Calculated properties

| Compound | Space group | Case | Theory | Bader atomic charge at a single Al site (distance to defect centre: 2.2 Å) [e] | Mean Bader charge on 2 O atoms at 2.3 Å from the defect centre [e] | Mean Bader charge on 2 O atoms at 2.4 Å from the defect centre [e] | Bader atomic charge at a single Al site (distance to defect centre: 2.4 Å) [e] | Bader atomic charge at a single Al site (distance to defect centre: 2.6 Å) [e] | Bader atomic charge at a single O site (distance to defect centre: 2.8 Å) [e] |
|---|---|---|---|---|---|---|---|---|---|
| alpha-Al2O3 | R-3c | complex of a substitutional Ga impurity at the Al site and a substitutional N impurity at the O site, defect charge of -1 | DFT-r2SCAN | 2.51 | -1.63 | -1.58 | 2.50 | 2.51 | -1.69 |